1. Ru2CoPtSi8 (P2/m): DFT-PBEsol DOS near EF (about ±0.4 eV) 0.403 states/eV per atom
2. Pb2Si2GeC3 (Fmm2): DFT-PBEsol DOS near EF (about ±0.4 eV) 0.293 states/eV per atom
3. PtSeTe (P3m1), neutral Te-on-Pt antisite, 27-atom cell: DFT-PBE (remark: doubtful) DOS near EF (about ±0.4 eV) 0.355 states/eV per atom
4. Ge3C (P2/m), neutral C-site vacancy, 32-site supercell: GFN1-xTB (tight binding) DOS near EF (about ±0.4 eV) 0.204 states/eV per atom
5. Mg2AgLa (Fm-3m): DFT-PBE DOS near EF (about ±0.4 eV) 0.545 states/eV per atom, ω_max(Γ) of the simulation cell 220.5 cm^-1
6. MoAlB MAB phase, W-on-Mo substitution, x_W = 25%: DFT-PBEsol DOS near EF (about ±0.4 eV) 0.220 states/eV per atom
7. WSnSe4 (P-6m2): rev-vdW-DF2 DOS near EF (about ±0.4 eV) 0.335 states/eV per atom
8. CrAl5 (P6322), Mn-on-Cr substitution, 1 out of 6: DFT-PBE DOS near EF (about ±0.4 eV) 0.316 states/eV per atom, spin polarization near EF 0.45 %